DFT results

- (100) monoclinic CoCu$_4$Al$_5$ surface (C2/m), 10.0 Å film: r2SCAN meta-GGA (remark: doubtful) density of states within about 0.2 eV of the Fermi energy 0.421 states/eV per atom
- tetragonal SrIrSi (P4/nmm): DFT-LDA density of states within about 0.2 eV of the Fermi energy 0.502 states/eV per atom